First-principles data

crystal  case  method  remark  result
near-interface O vacancy in interface model 3 of SiO₂ on Si(001)  at a depth of 4.2 Å in amorphous SiO₂ from interface 1, 2-fold coordinated by Si  DFT-HSE06  one site in one model; one charge is only metastable; this method missed its lab check  unrelaxed charge transition level (+2 → +1, initial-state geometry) with respect to the valence band top of Si 0.97 eV; Franck-Condon relaxation energy in charge state +1 after the vertical transition from +2 1.60 eV; mass-weighted distortion ΔQ (+2/+1) 2.9 amu^½ Å
interstitial H near the Si₄O₅N₂/Si(001) interface  0.0 Å from interface 1 in a-Si₄O₅N₂, bonded to 1 Si for q = +1 and to 1 Si for q = -1  DFT-HSE06  one site in one model; includes a wider rearrangement of the stack; its rebonding leaves an atom further out short of a bond; not converged with the cell's size; this method missed its lab check; includes rebonding  unrelaxed charge transition level (0 → -1, initial-state geometry) with respect to the valence band top of Si 1.26 eV; Franck-Condon relaxation energy in charge state -1 after the vertical transition from 0 0.64 eV; mass-weighted distortion ΔQ (0/-1) 4.3 amu^½ Å
interstitial H near the interface of ZrO2/SiO2 on Si(001)  0.7 Å into the amorphous SiO2 from interface 1, the upper (001) face of Si against SiO2, bonded to 2 Si at charge +1, bonded to 1 Zr at charge -1  DFT-HSE06  one site in one model; one charge is only metastable; its rebonding leaves an atom further out short of a bond; its depth differs with its charge; this method missed its lab check; includes rebonding  unrelaxed charge transition level (0 → -1, initial-state geometry) with respect to the valence band top of Si 1.35 eV; Franck-Condon relaxation energy in charge state -1 after the vertical transition from 0 1.87 eV; mass-weighted distortion ΔQ (0/-1) 12.1 amu^½ Å
silicon monovacancy near the interface of Al₂O₃ with the (001) face of silicon  3.0 Å into the Si from interface 2, the lower (001) face of Si against Al2O3, at a site bonded to 4 Si  DFT-HSE06  one site in one model; includes a wider rearrangement of the stack; this method missed its lab check  unrelaxed charge transition level (-1 → -2, initial-state geometry) with respect to the valence band top of Si 1.04 eV; Franck-Condon relaxation energy in charge state -2 after the vertical transition from -1 0.24 eV; unrelaxed charge transition level (-2 → -1, initial-state geometry) with respect to the valence band top of Si 0.57 eV; Franck-Condon relaxation energy in charge state -1 after the vertical transition from -2 0.24 eV; mass-weighted distortion ΔQ (-1/-2) 2.3 amu^½ Å
silicon monovacancy near the interface of Si₃N₄ with the (001) face of silicon  9.3 Å into Si from interface 1, 4-fold Si-coordinated site  DFT-HSE06  one site in one model; the defect moves or rebonds away from this site; the carrier is trapped on other atoms nearby; this method missed its lab check; includes rebonding  unrelaxed charge transition level (-1 → -2, initial-state geometry) with respect to the valence band top of Si 1.28 eV; Franck-Condon relaxation energy in charge state -2 after the vertical transition from -1 0.27 eV; unrelaxed charge transition level (-2 → -1, initial-state geometry) with respect to the valence band top of Si 0.77 eV; Franck-Condon relaxation energy in charge state -1 after the vertical transition from -2 0.23 eV; mass-weighted distortion ΔQ (-1/-2) 2.6 amu^½ Å